formula, case, theory, remark, minimum bond distance r_min(Y–O) [Å], longest Y–O bond [Å], substrate–adsorbate bond distance d(Y–S) [Å]
OH-terminated bixbyite Y2O3(111) with a bridging OH density of 3.1 nm⁻², "surface Y atom (bonded to 5 O, and to S of the adsorbate; 1.5 Å below the adsorbate-free surface's top heavy atom) beside reacted EtSH (split into C2H5S (on Y) and H (on O)), coverage 0.52 × 10¹⁴ cm⁻²", r2SCAN+rVV10, other products may be lower, 2.25, 2.35, 2.90